DFT results

Hg on Si's site in 4H-SiC [P63mc] (4H polytype, charge +1, spin 3/2, on the hexagonal site of Si, about C3v symmetry, nucleus: Si with 4 C at 1.86 to 1.89 Å, 1.86 Å from the atom with the most spin, mean of 6 alike) was studied in PBEsol on HSE06 geometries (remark: the isotropic part lacks core polarization), where its Si-29 contact hyperfine constant equals 4.08 MHz and its axial spin-dipolar term b of the ²⁹Si A-tensor (A∥ = a_iso + 2b) equals -0.39 MHz.